DFT results

* GaNiRuV (I-4m2, no. 119): DFT-PBEsol volume 12.5 Å³ per atom
* IrNaS2 (P-3m1, no. 164): vdW-DF3-opt2 volume 18.0 Å³ per atom
* SnPbCd2Rb4 (Amm2, no. 38): DFT-PBEsol volume 40.6 Å³ per atom
* FrRb2Br3 (P-3m1): DFT (r2SCAN) volume 44.8 Å³ per atom
* Zn4P2SbAs5 (Cm, no. 8): DFT-PBEsol volume 22.2 Å³ per atom
* CsZn4PAs2 (P4/mmm): DFT (r2SCAN) volume 22.6 Å³ per atom
* RbCdBiBr2Cl4 (C2): hybrid DFT (HSE06) volume 35.9 Å³ per atom
* Al2SrBa (Cmcm, no. 63): DFT (r2SCAN) volume 40.0 Å³ per atom
* Sc2O (I4_1/amd, no. 141): r²SCAN+D3(BJ)-ATM volume 15.3 Å³ per atom
* Cu7Ni2 (P-31m, no. 162): PET-OMat-S (machine-learned potential) volume 11.5 Å³ per atom
* BiYO3 (R-3, no. 148): MS0 volume 15.6 Å³ per atom
* PbRuYSi (P2_1/m, no. 11): DFT-PBEsol volume 20.5 Å³ per atom